PBEsol ΔSCF on r2SCAN+rVV10 geometries gives a C atom (bonded to 2 H, C and Ga) of intact adsorbed GaEt3 on bare (100) face of TiN (coverage 0.86 per nm²) (remark: not checked against measurements; the hole is probably overscreened in this small cell) a core-level C 1s binding-energy shift (relative to C bonded to 2 H, C and Ga in gaseous GaEt3, after adding the adsorbate-free surface's work function) of -1.98 eV.

HSE06 ΔSCF on r2SCAN+rVV10 geometries gives a C atom (in C9H24HfN3; bonded to 3 H and C; one of 3 alike) of the adsorbed product of the step Ge-H* + Hf(NEtMe)4 → Ge-Hf(NEtMe)3* + HNEtMe on H/Ge(100)-(2×1) (1 ML, one H per dimer atom) (coverage 0.78 per nm²) (remark: not checked against measurements; the product may have lower forms) a C 1s BE shift referenced to C attached to 3 H and one C in TEMAHf vapor of -0.18 eV.